At the PW91 level, Cs2O4SiSn (P-3m1) (on the lattice of Cs2PbSiO4) shows a mean density of states in a window of roughly ±0.2 eV centred on E_F of 0.412 states/eV per atom.